tantalum carbide (Ta2C) (P-3m1), Au substitutional on Ta (AuTa), chemical potentials bounded by the elemental phases or spontaneous vacancy formation, competing compounds not considered by PBEsol on r²SCAN geometries (remark: not checked against measurements) => Au impurity formation energy in the Ta-rich limit, referenced to bulk Au 3.43 eV, Au impurity formation energy in the C-rich limit, referenced to bulk Au 2.43 eV
Y atom dissolved interstitially in amorphous In2O3, charge q = +3, EF − E_VBM = Eg/2, mean of the per-cell minimum-energy sites by HSE06 on r²SCAN geometries (remark: not checked against measurements; a learned potential made the glass) => solution energy (atomic Y reference) -13.41 eV
an O vacancy with added 2 H near the interface of amorphous HfO2 on amorphous Al2O3, 0.1 Å into the amorphous Al2O3 from interface 1 by HISS (remark: one site in one model; a metastable level in HSE06; the same calculation in HSE06 missed its lab check) => thermodynamic charge-state transition energy (+1/0) measured from the valence band top of amorphous HfO2 2.83 eV
HfSiO4 (I41/amd), Si on Hf's site next to Y on Hf's site, charge -1, Cs symmetry by HSE06 at r²SCAN's lattice => average Si–O bond length (4 bonds of the defect Si, 96-site supercell, single k-point) 1.755 Å
bilayer of H-MoSTe (S-Mo-Te from the bottom) on H-MoSTe (Te-Mo-S from the bottom) sliding from AbA BcB to AbA CaC stacking, stacking written from the bottom layer up, anion sites capitalized by r²SCAN+rVV10 (remark: not checked against measurements) => sliding barrier per area ΔE/A 1.837 meV Å⁻², peak shear stress between the layers 478 MPa, 2D elastic stiffness constant C11 of the monolayer 114.6 N/m, 2D elastic stiffness constant C12 of the monolayer 24.9 N/m
MoSi2 (I4/mmm), free-standing 1.19 nm thick (101) film, 12 atomic layers, both faces Si-terminated and cut 0.99 Å above the next Mo layer, with 7.4 N atoms/nm² adsorbed in an ordered layer on the top face, 300 K, current along [010] by PBEsol on rescaled r²SCAN geometries (remark: not checked against measurements; partly reconstructed from the ideal cut) => Sharvin conductance per width GSh/W at a Fermi-level offset of -0.2 eV 7.91 G₀/nm, Sharvin conductance per width GSh/W at a Fermi-level offset of -0.1 eV 6.34 G₀/nm, Sharvin conductance per width GSh/W at a Fermi-level offset of +0.1 eV 5.19 G₀/nm, Sharvin conductance per width GSh/W at a Fermi-level offset of +0.2 eV 4.22 G₀/nm
surface reaction Ir(MeNC(Me)NMe)(CO)2(a) → Ir(CH3NC(CH3)NCH2)(CO)2(a) + H(a) on Ir(111) with a preadsorbed Al density of 11.2 nm⁻², 1.61 nm² cell, Me-amd: N,N'-dimethylacetamidinate by harmonic transition-state theory on r²SCAN+rVV10//rev-vdW-DF2 (remark: the same calculation in rev-vdW-DF2 missed its lab check on clean surfaces' barriers; the barrier may be far too high, as the path may not begin at the reactant's lowest pose; the search may have missed a lower arrangement of the layer; only an estimate, as no saddle converged; may be too fast, as any rise to the separated fragments isn't counted) => log10 γ at 300 °C, γ = reaction probability per gas-surface collision 0.0
amorphous indium zinc oxide with an atomic In:Zn ratio of 5:1, In atom (bonded to 6 O; 3.83 Å from the defect) at an O vacancy (charge +2; the missing O was bonded to 3 In and 1 Zn; nearest metals Zn at 1.3 Å, In at 2.3 Å, In at 2.4 Å, In at 2.9 Å and Zn at 3.2 Å) by r2SCAN (remark: not checked against measurements; a learned potential made the glass; includes a lasting rearrangement of the glass; without the cell's charged background, about 0.2 eV higher per unit of positive charge; with the core hole its sign may differ) => initial-state chemical shift of the In 1s binding energy from its mean in the defect-free film 0.16 eV, initial-state contribution to the In 1s binding energy shift, referenced to the same atom with no defect present 0.06 eV